DFT results

nickel boride (NiB4) (R-3m), biaxially strained by +1% in the (0001) plane by PBEsol+DMFT → max. long-lived d moment (PM state) 0.000 μB, maximum instantaneous local moment of a d shell 1.052 μB, quasiparticle mass enhancement 1.058
zirconium nickel arsenide (ZrNiAs) (P63/mmc) by PBEsol+DMFT → max. long-lived d moment (PM state) 0.050 μB, maximum instantaneous local moment of a d shell 0.977 μB, quasiparticle mass enhancement 1.115
CoSn4 intermetallic (Ccce) by PBEsol+DMFT → max. long-lived d moment (PM state) 0.098 μB, maximum instantaneous local moment of a d shell 1.353 μB, quasiparticle mass enhancement 1.141
VPd3 (R-3m) by PBEsol+DMFT → max. long-lived d moment (PM state) 1.716 μB, maximum instantaneous local moment of a d shell 2.438 μB, quasiparticle mass enhancement 2.567
Hf2V3Pt intermetallic (R-3m) by PBEsol+DMFT → max. long-lived d moment (PM state) 0.247 μB, maximum instantaneous local moment of a d shell 1.918 μB, quasiparticle mass enhancement 1.254
Ti3Cd intermetallic (P63/mmc) by PBEsol+DMFT → max. long-lived d moment (PM state) 0.372 μB, maximum instantaneous local moment of a d shell 1.748 μB, quasiparticle mass enhancement 1.378
niobium tungsten vanadium germanide (NbWV2Ge2) (P4mm) by PBEsol+DMFT → max. long-lived d moment (PM state) 0.174 μB, maximum instantaneous local moment of a d shell 1.812 μB, quasiparticle mass enhancement 1.151
lanthanum ruthenium zinc boride (LaRuZnB2) (I-4m2) by PBEsol+DMFT → max. long-lived d moment (PM state) 0.089 μB, maximum instantaneous local moment of a d shell 1.490 μB, quasiparticle mass enhancement 1.043
W5Ru3 (Pm) by PBEsol+DMFT → max. long-lived d moment (PM state) 0.101 μB, maximum instantaneous local moment of a d shell 1.551 μB, quasiparticle mass enhancement 1.086
barium copper oxide (BaCuO2) (Cmcm) by PBEsol+DMFT → max. long-lived d moment (PM state) 0.783 μB, maximum instantaneous local moment of a d shell 0.919 μB
molybdenum gold selenide (MoAuSe4) (P2/m) by PBEsol+DMFT → max. long-lived d moment (PM state) 0.476 μB, maximum instantaneous local moment of a d shell 1.881 μB, quasiparticle mass enhancement 1.297
Pb2CuO2F2 (I4/mmm), on the lattice of Ba2CuO2F2 by PBEsol+DMFT → max. long-lived d moment (PM state) 0.825 μB, maximum instantaneous local moment of a d shell 0.929 μB
Sc3Pd2Mg intermetallic (P4/mmm) by PBEsol+DMFT → max. long-lived d moment (PM state) 0.015 μB, maximum instantaneous local moment of a d shell 0.747 μB, quasiparticle mass enhancement 1.004
ordered Ba0.5Sr1.5CoPdN (Fmmm), +1% biaxial strain parallel to (010), zero out-of-plane strain by PBEsol+DMFT → max. long-lived d moment (PM state) 1.678 μB, maximum instantaneous local moment of a d shell 2.017 μB
titanium oxide (Ti6O) (P-31m), ε_[0001] = +2.4%, uniaxial by PBEsol+DMFT → max. long-lived d moment (PM state) 0.141 μB, maximum instantaneous local moment of a d shell 1.652 μB, quasiparticle mass enhancement 1.264
CrAu5 intermetallic (Cmmm), biaxially strained by -0.75% in the (001) plane by PBEsol+DMFT → max. long-lived d moment (PM state) 4.471 μB, maximum instantaneous local moment of a d shell 4.534 μB
Ba2MnZn2As2O2 (I4/mmm), biaxially strained by +1% in the (001) plane by PBEsol+DMFT → max. long-lived d moment (PM state) 4.699 μB, maximum instantaneous local moment of a d shell 4.728 μB
CoNi3 (R-3m), +2.4% biaxial strain in the (0001) plane by PBEsol+DMFT → max. long-lived d moment (PM state) 1.125 μB, maximum instantaneous local moment of a d shell 1.722 μB, quasiparticle mass enhancement 2.556
W3V intermetallic (P4/mmm) by PBEsol+DMFT → max. long-lived d moment (PM state) 0.112 μB, maximum instantaneous local moment of a d shell 1.781 μB, quasiparticle mass enhancement 1.066
LaPtNiZn intermetallic (R3m) by PBEsol+DMFT → max. long-lived d moment (PM state) 0.061 μB, maximum instantaneous local moment of a d shell 0.961 μB, quasiparticle mass enhancement 1.171
hafnium niobium tungsten carbide (HfNbWC2) (R3m) by PBEsol+DMFT → max. long-lived d moment (PM state) 0.000 μB, maximum instantaneous local moment of a d shell 1.654 μB, quasiparticle mass enhancement 1.009
IrNi intermetallic (R-3m) by PBEsol+DMFT → max. long-lived d moment (PM state) 0.169 μB, maximum instantaneous local moment of a d shell 1.045 μB, quasiparticle mass enhancement 1.372
TiSn2S4Se2 (P-3m1) by PBEsol+DMFT → max. long-lived d moment (PM state) 0.060 μB, maximum instantaneous local moment of a d shell 1.403 μB
CrIr5 intermetallic (P-62m) by PBEsol+DMFT → max. long-lived d moment (PM state) 0.280 μB, maximum instantaneous local moment of a d shell 2.061 μB, quasiparticle mass enhancement 1.086